r2SCAN+rVV10 gives rs-Zn₀.₆₇Mg₀.₃₃O doped with 8.33 cat.% Li and compensated by V_O on 4.17% of the O sites (fully relaxed Zn₂₈Mg₁₆Li₄O₄₆ supercell, one special quasi-random structure) an effective coordination number of zinc of 5.5, an average bond distance of Zn to its bonded neighbors of 2.095 Å, an effective coordination number of magnesium of 5.9, an average bond distance of Mg to its bonded neighbors of 2.101 Å, an effective coordination number of lithium of 5.2 and an average bond distance of Li to its bonded neighbors of 2.105 Å.
r2SCAN+rVV10 predicts that zinc blende ZnO with Na on 8.33% of the cation sites and Y on 8.33% of the cation sites (stress-free, one quasi-random Zn40Na4Y4O48 cell) has an effective coordination number of zinc of 4.0, an average bond distance of Zn to its bonded neighbors of 1.969 Å, an effective coordination number of yttrium of 4.1, an average bond distance of Y to its bonded neighbors of 2.149 Å, an effective coordination number of sodium of 3.9 and an average bond distance of Na to its bonded neighbors of 2.238 Å.
r2SCAN+rVV10 gives the antipolar Pbca phase of ZrO₂ with Zn and W substituted on 3.12% and 3.12% of the cation sites, respectively (fully relaxed Zr₃₀ZnWO₆₄ supercell, one special quasi-random structure) an effective coordination number of zinc of 5.9, an average bond distance of Zn to its bonded neighbors of 2.157 Å, an effective coordination number of zirconium of 6.8, an average bond distance of Zr to its bonded neighbors of 2.146 Å, an effective coordination number of tungsten of 6.6 and an average bond distance of W to its bonded neighbors of 1.981 Å.
r2SCAN+rVV10 gives cubic zinc-blende ZnS with 4.17% of the cations substituted by Cd (fully relaxed Zn₄₆Cd₂S₄₈ supercell, one special quasi-random structure) an effective coordination number of zinc of 4.0, an average bond distance of Zn to its bonded neighbors of 2.327 Å, an effective coordination number of cadmium of 4.0, an average bond distance of Cd to its bonded neighbors of 2.495 Å, an effective coordination number of sulfur of 4.0 and an average bond distance of S to its bonded neighbors of 2.331 Å.
r2SCAN+rVV10 predicts that layered hexagonal (held flat) ZnO with Na on 4.17% of the cation sites and compensating vacancies on 2.08% of the O sites (stress-free, one quasi-random Zn46Na2O47 cell) has an effective coordination number of zinc of 4.4, an average bond distance of Zn to its bonded neighbors of 2.020 Å, an effective coordination number of sodium of 4.4, an average bond distance of Na to its bonded neighbors of 2.221 Å, an effective coordination number of oxygen of 4.4 and an average bond distance of O to its bonded neighbors of 2.024 Å.
r2SCAN+rVV10 gives zinc blende ZnO doped with Hf on 2.08% of cation sites, charge-compensated by cation vacancies on 2.08% of cation sites (fully relaxed Zn₄₆HfO₄₈ supercell, one special quasi-random structure) an effective coordination number of zinc of 4.0, an average bond distance of Zn to its bonded neighbors of 1.964 Å, an effective coordination number of hafnium of 4.0, an average bond distance of Hf to its bonded neighbors of 1.959 Å, an effective coordination number of oxygen of 3.9 and an average bond distance of O to its bonded neighbors of 1.965 Å.
r2SCAN+rVV10 gives h-BN-like ZnO with 8.33% Ca substitution on the cation sublattice, layers constrained to be planar (pinned to the wurtzite polymorph's (0001) surface mesh, biaxial in-plane strain of +3%, cation disorder from a single Zn₄₄Ca₄O₄₈ SQS) an effective coordination number of zinc of 3.8, an average bond distance of Zn to its bonded neighbors of 1.966 Å, an effective coordination number of calcium of 4.7, an average bond distance of Ca to its bonded neighbors of 2.201 Å, an effective coordination number of oxygen of 3.7 and an average bond distance of O to its bonded neighbors of 1.978 Å.